Task: estimate the r2SCAN+rVV10 result for a polar o-phase (Pca21) Hf0.5Zr0.5O2 (100) film with 6 layers of metal ions and vacuum on both sides (polar axis c, Hf and Zr in alternate planes, with 2 NH3 taken up on each face per 26 Å² cell) (remark: not checked against measurements).
Answer: surface stress component parallel to the 5.04 Å lattice vector (positive = tensile) -0.15 N/m, surface stress ⊥ 5.04 Å cell edge (+ tensile, − compressive) -1.47 N/m and magnitude of the surface shear stress along the 5.04 Å cell edge 2.61 N/m